ωB97X-D3(BJ) run on reaction of BBr3 with HCOOH to form BBr2OCHO and HBr in the gas phase finished: B-Br distance (reacting bond in the first reactant) = 1.89 Å, B-Br Mayer bond order (reacting bond in the first reactant) = 1.38, Hirshfeld charge on the B in the first reactant = 0.09 e, H-O distance (reacting bond in the second reactant) = 0.97 Å, H-O Mayer bond order (reacting bond in the second reactant) = 0.95
ωB97X-D3(BJ) run on the gas-phase protolysis BBr3 + N2H4 → BBr2NHNH2 + HBr finished: B-Br distance (reacting bond in the first reactant) = 1.89 Å, B-Br Mayer bond order (reacting bond in the first reactant) = 1.38, Hirshfeld charge on the B in the first reactant = 0.09 e, H-N distance (reacting bond in the second reactant) = 1.02 Å, H-N Mayer bond order (reacting bond in the second reactant) = 0.99
ωB97X-D3(BJ) run on gaseous BBr⁺, doublet, cation of: boron monobromide finished: B-Br distance = 1.748 Å
ωB97X-D3(BJ) run on reaction of BBr3 with HCl to form BBr2Cl and HBr in the gas phase finished: B-Br distance (reacting bond in the first reactant) = 1.89 Å, B-Br Mayer bond order (reacting bond in the first reactant) = 1.38, Hirshfeld charge on the B in the first reactant = 0.09 e, H-Cl distance (reacting bond in the second reactant) = 1.28 Å, H-Cl Mayer bond order (reacting bond in the second reactant) = 0.99
PBE0-D3(BJ) run on gaseous BBr3(PMe3) finished: B-Br distance (centre to ligand) = 2.002 Å, B-P distance (centre to ligand) = 1.942 Å, intrinsic atomic orbital charge on the central B = -0.26 e, Bader charge on the central B = 1.38 e
ωB97X-D3(BJ) run on metathesis reaction BBr3 + BH3 → BHBr2 + BH2Br in the gas phase finished: B-Br distance (reacting bond in the first reactant) = 1.89 Å, B-Br Mayer bond order (reacting bond in the first reactant) = 1.38, Hirshfeld charge on the B in the first reactant = 0.09 e, B-H distance (reacting bond in the second reactant) = 1.20 Å, B-H Mayer bond order (reacting bond in the second reactant) = 0.98, Hirshfeld charge on the B in the second reactant = 0.18 e
ωB97X-D3(BJ) run on saddle point for the gas-phase BBr3 + SiH2Cl2 → BBr2Cl + SiH2BrCl ligand-exchange reaction, along the singlet reaction coordinate finished: B-Br distance (breaking bond) = 2.06 Å, B-Br Mayer bond order (breaking bond) = 0.91, Si-Cl distance (breaking bond) = 2.32 Å, Si-Cl Mayer bond order (breaking bond) = 0.67, B-Cl distance (forming bond) = 1.94 Å, B-Cl Mayer bond order (forming bond) = 0.82
ωB97X-D3(BJ) run on transition state for gas-phase abstraction from BBr3 by atomic hydrogen to give BBr2 and HBr, doublet PES finished: B-Br distance (breaking bond) = 1.99 Å, B-Br Mayer bond order (breaking bond) = 1.08, H-Br distance (forming bond) = 1.54 Å, H-Br Mayer bond order (forming bond) = 0.70
ωB97X-V run on an intermediate of the gas-phase ligand exchange MoBr4 + BH3 → MoHBr3 + BH2Br, triplet, with both the old and the new bonds finished: B-Br distance (bond that the reaction forms) = 2.03 Å, B-Br Mayer bond order (bond that the reaction forms) = 0.95
ωB97X-D3(BJ) run on the transition state of the gas-phase protolysis BBr3 + HCOOH → BBr2OCHO + HBr, singlet path finished: B-Br distance (breaking bond) = 2.47 Å, B-Br Mayer bond order (breaking bond) = 0.50, H-O distance (breaking bond) = 1.44 Å, H-O Mayer bond order (breaking bond) = 0.23, B-O distance (forming bond) = 1.43 Å, B-O Mayer bond order (forming bond) = 1.10
ωB97X-D3(BJ) run on saddle point for the gas-phase BBr3 + BH3 → BHBr2 + BH2Br ligand-exchange reaction, 2-step reaction in the singlet state, step 1 finished: B-Br distance (bond that the reaction breaks) = 1.93 Å, B-Br Mayer bond order (bond that the reaction breaks) = 1.18, B-H distance (bond that the reaction breaks) = 1.21 Å, B-H Mayer bond order (bond that the reaction breaks) = 0.88, B-H distance (bond that the reaction forms) = 2.14 Å, B-H Mayer bond order (bond that the reaction forms) = 0.08
ωB97X-D3(BJ) run on the gas-phase silylation BBr3 + SiH4 → BBr2SiH3 + HBr finished: B-Br distance (reacting bond in the first reactant) = 1.89 Å, B-Br Mayer bond order (reacting bond in the first reactant) = 1.38, Hirshfeld charge on the B in the first reactant = 0.09 e, H-Si distance (reacting bond in the second reactant) = 1.48 Å, H-Si Mayer bond order (reacting bond in the second reactant) = 0.96
ωB97X-D3(BJ) run on abstraction TS for BBr3(g) + SiH3(g) → BBr2(g) + SiH3Br(g), doublet PES finished: B-Br distance (breaking bond) = 2.53 Å, B-Br Mayer bond order (breaking bond) = 0.34, Si-Br distance (forming bond) = 2.27 Å, Si-Br Mayer bond order (forming bond) = 0.97